[r²SCAN on r²SCAN+rVV10 geometries] amorphous HfO2 with 6.7 OH per nm², surface Hf atom (bonded to 6 O, and to Cl of the adsorbate; 3.3 Å below the adsorbate-free surface's top heavy atom; one of 2 alike) beside intact adsorbed ZrCl4, coverage 0.84 per nm² (remark: one small patch, and a learned potential made the glass; a bond of the surface opens): Bader atomic charge q(Hf) in the electronic ground state = 2.60 e, Bader charge on core-ionised Hf, counting the hole's positive charge = 2.74 e, peak-to-peak variation of the initial-state hafnium 4f7/2 shift among like atoms = 0.13 eV